Calculated properties

1. As4AuBa4LiPt2 [Imm2, No. 44]: vdW-DF2 (remark: doubtful: it includes the strain energy of another functional's geometry) energy of mixing from Ba2PtAuAs2 and Ba2PtLiAs2 in the P-6m2 structure 0.097 meV/atom